Sc₃Ni in No. 63 by r2SCAN -> E_f -0.24 eV atom⁻¹
PbMgCl₆ in No. 163 by r2SCAN -> E_f -1.33 eV atom⁻¹
La₈PtUTa₆O₃₂ in No. 1 by r2SCANh -> E_f -3.37 eV atom⁻¹
Ba₃Ca₂CuV₃O₁₃ in No. 176 by r2SCAN -> E_f -2.91 eV atom⁻¹
PrNiSb₂ in No. 129 by r2SCAN -> E_f -0.81 eV atom⁻¹
RbBaTaO₄ in No. 129 by r2SCAN -> E_f -2.96 eV atom⁻¹
Ge₅Si₆₇As₆ in No. 8 by HSE06 -> E_f 0.02 eV atom⁻¹
NiInSn₂ in No. 64 by r2SCAN -> E_f -0.06 eV atom⁻¹